DFT results

substitutional tin on an zirconium site in a-Zr₄₁Si₁₁N₄₈ (mean across local environments, one per site) was studied in r2SCAN (remark: not checked against measurements; a learned potential made the glass; some hops differ from the host atom's; some hops end in hardly any well; sites were chosen for an easy hop of the host's atom), where its Q − Q_self for the vacancy hop, with Zr as the self-diffusing atom (barrier difference less binding) equals -1.45 eV.
Within PBEsol on r²SCAN geometries, Mg on Zr's site in amorphous Ni50Zr50 (mean over sites) (remark: the same calculation in r2SCAN missed its lab check; a learned potential made the glass; only 2 sites gave a value; sites were chosen for an easy hop of the host's atom) is found to have a Q − Q_self for the vacancy hop, with Zr as the self-diffusing atom (barrier difference less binding) of 0.01 eV.